Computed values

Formula; Symmetry; System; Method; Remark; Surface energy γ [J/m2]; experiment
NbCrSi; P-62m; (10-10) surface; r²SCAN; -; 2.79; -
Mn3Fe; Immm; (110) surface; r²SCAN; -; 2.14; -
Lu2Mo4O15; P21/c; (011) surface; r²SCAN; -; 0.54; -
tetragonal ScZr2Sb(1 0 0) surface; P42/mmc, No. 131; -; r2SCAN+rVV10; -; 1.56; -
triclinic Cu9Si2O8(NO3); P1, No. 1; (0 1 1) facet; r²SCAN; may be polar; 0.45; -
orthorhombic InSn2Bi(1 0 2) surface; Pmmn, No. 59; -; RPBE; -; 0.21; -
rhombohedral Nb6Zn7(02-21) surface; R-3m, No. 166; -; r²SCAN; -; 2.18; -
orthorhombic Mg7Pt2Au2(1 0 0) surface; Imm2, No. 44; -; r²SCAN; -; 1.10; -
ScPd2In4; P4/mmm; (111) surface; r²SCAN; perhaps lowered by a distortion; 1.03; -
Pb3(AsO4)2; R-3m; (11-26) surface; r²SCAN; perhaps lowered by a distortion; 0.37; -
rhombohedral Sc3AsTe2(01-15) surface; R-3m, No. 166; -; r2SCAN+rVV10; -; 0.96; -
trigonal MnAs2O6(0001) surface; P-31m, No. 162; -; r²SCAN; -; 0.93; -
orthorhombic ScSn7O16(1 1 0) surface; Immm, No. 71; -; r²SCAN; -; 1.42; -
CrSi2-type NbGe2(11-21) surface; -; -; r²SCAN; -; 1.49; -
orthorhombic Cs2AgNbSe4(0 1 1) surface; Fddd, No. 70; -; r2SCAN+rVV10; -; 0.21; -
monoclinic TaPt3(1 0 0) surface; P21/m, No. 11; -; r²SCAN; -; 2.04; -
orthorhombic KVMoO6(1 0 1) surface; Pnma, No. 62; -; r²SCAN; -; 0.23; -
LaMg6Ag4; P-6m2; (20-21) surface; r²SCAN; -; 0.87; -
Li2In2SiSe6; Cc; (110) surface; r²SCAN; -; 0.30; -
monoclinic HfTeO5(1 1 1) surface; Cc, No. 9; -; r²SCAN; -; 1.03; -
full-Heusler Na2TlSb(3 2 1) surface; -; -; r2SCAN+rVV10; -; 0.48; -
wolframite-type GaTaO4(0 1 1) surface; -; -; r²SCAN; -; 1.16; -
zincblende InAs(1 0 0) surface; -; -; r²SCAN; -; 0.75; InAs (F-43m): surface energy = 0.43 J/m² (single crystal, (110) face, indentation)
monoclinic Sc2(SeO3)(SeO4)(TeO3); P21/c, No. 14; (1 0 -2) facet; r2SCAN+rVV10; -; 0.57; -